r2SCAN meta-GGA run on Zr₂CoCu [P4/mmm] finished: interband ε2 (3 eV) = 15, interband ε2 (5 eV) = 10
r2SCAN meta-GGA run on Cu3P [P-3m1] finished: interband ε2 (0.5 eV) = 24, interband ε2 (0.75 eV) = 11, interband ε2 (1 eV) = 12, interband ε2 (1.25 eV) = 13, interband ε2 (1.5 eV) = 28, interband ε2 (2 eV) = 25
r2SCAN meta-GGA run on LaPdAuSn₂ [I4̄m2] finished: interband ε2 (3 eV) = 11, interband ε2 (5 eV) = 9.0
r2SCAN meta-GGA run on BaMgIr [P4/nmm] finished: interband ε2 (3 eV) = 12, interband ε2 (5 eV) = 3.2
r2SCAN meta-GGA run on VW [Cmmm] finished: interband ε2 (0.5 eV) = 36, interband ε2 (0.75 eV) = 26, interband ε2 (1 eV) = 25, interband ε2 (1.25 eV) = 27, interband ε2 (1.5 eV) = 29, interband ε2 (2 eV) = 24
r²SCAN+rVV10 run on BiAlSe2 [C2/c] finished: interband ε2 (3 eV) = 10, interband ε2 (5 eV) = 6.3
r2SCAN meta-GGA run on YNbSi [I4/mmm] finished: interband ε2 (3 eV) = 13, interband ε2 (5 eV) = 7.2
r2SCAN meta-GGA run on SnMo₆S₈ Chevrel phase finished: interband ε2 (3 eV) = 16, interband ε2 (5 eV) = 12